{"compound": "BaCuScS3", "space_group": "Cmcm", "method": "phonons at Γ and the response to a field (r2SCAN)", "static permittivity, as AMSET was given it": 17.5, "polar phonon's effective energy [meV]": 34}
{"compound": "BaCu2SnTe4", "space_group": "P3_121", "system": "temperature: 600, bands: hse06, carriers: electrons, doping: 19", "method": "phonons at Γ and the response to a field (r2SCAN+rVV10)", "static permittivity, as AMSET was given it": 14.7, "polar phonon's effective energy [meV]": 14}
{"compound": "YAgTe2", "space_group": "P-421m", "system": "temperature: 600, bands: hse06, carriers: holes, doping: 19", "method": "phonons at Γ and the response to a field (r2SCAN+rVV10)", "static permittivity, as AMSET was given it": 17.3, "polar phonon's effective energy [meV]": 21}
{"compound": "ZnGaSbTe", "space_group": "Pmc21", "system": "temperature: 600, bands: hse06, carriers: electrons, doping: 19", "method": "phonons at Γ and the response to a field (r2SCAN)", "static permittivity, as AMSET was given it": 13.6, "polar phonon's effective energy [meV]": 23}